Calculations on monoclinic Pb2AgLiS3 (space group Cm, No. 8) (with the lattice vectors of NaLiPb2S3) with WC yield a mean electron mass of 0.38 electron masses.
With optB88-vdW, we obtain for tetragonal Ti2SnCaO6 (space group P4mm, No. 99) a mean electron mass of 0.83 electron masses.
Calculations on monoclinic C10H10Cl4N2Pt (space group C2/m, No. 12) with r2SCAN+D3(BJ) yield a mean electron mass of 2.74 electron masses.
Calculations on Ba2Si3O8 (space group P21) with HSEsol+SOC yield a mean electron mass of 0.45 electron masses.
Calculations on triclinic C16H4F6P2Se2 (space group P-1, No. 2) (pressure: 3 GPa) with LDA yield a mean electron mass of 3.50 electron masses.
With r2SCAN+D3(BJ), we obtain for orthorhombic GaB3N2As2 (space group Pmm2, No. 25) (remark: doubtful: the gap is so narrow that the bands may be inverted) a mean electron mass of 0.07 electron masses.
With rVV10, we obtain for triclinic C6H6I2N2O (space group P-1, No. 2) (remark: doubtful) a mean electron mass of 3.11 electron masses.
Calculations on HfSeI2 (space group R3m) with r²SCAN (remark: doubtful) yield a mean electron mass of 2.01 electron masses.